## gallium arsenide, (110)-oriented surface, 4.1 Å thick film
DFT (PBE) results
ionization potential (IP): 5.25 eV
experimental value: ionisation energy = 5.56 eV (single crystal, (110) face, cleaved surface, photoelectric yield)

## rhombohedral AlAs₂Ga (R3m), (112̄0)-oriented surface, 6.0 Å thick film
BLYP results
ionization potential (IP): 4.89 eV

## rutile zinc fluoride, (110)-oriented surface, 6.8 Å thick film
PBEsol+D3 results
ionization potential (IP): 8.36 eV

## AsBi₂SbSe₃Te₃, two-dimensional (2D) nanosheet
hybrid DFT (HSE06) results
remark: doubtful
ionization potential (IP): 5.86 eV